Computed values

PBEsol + non-self-consistent spin-orbit coupling on rescaled r²SCAN geometries predicts that a free-standing 0.62 nm diameter [100] nanowire of NbAs (I41md) (6 atoms per repeat, as Nb3As3, 300 K, current along the wire) (remark: not checked against measurements) has a ballistic conductance of 4.97 G₀, a ballistic conductance per cross-sectional area of 1.28 ×10¹⁵ S/m², a ratio to the bulk's ballistic conductance per area of 27.5 and a ratio to the bulk's conductivity (at the same constant relaxation time) of 32.9.